Calculated properties

PtNi3O6 in R3, +1% biaxial strain in the (0001) plane by AM05 → largest spin moment on one atom 1.245 μB
Cr2InGaO6 in Pm, on the lattice of Mo2InGaO6 by N12-SX → largest spin moment on one atom 2.795 μB
hexagonal PuCl3 in No. 176 by HSE → largest spin moment on one atom 4.780 μB
rhombohedral La2FeZnO6 in No. 148, at 10 GPa by r2SCAN-L → largest spin moment on one atom 1.673 μB